Mg2CdZnO4 (P4mm); revTPSS; average electron effective mass: 0.24 mₑ
La2Y2O4TeSe (Amm2); DFT-HSE06 (remark: doubtful: it includes the strain energy of another functional's geometry); mixing energy relative to LaYO2Te and LaYO2Se in the I4mm structure: 6.478 meV/atom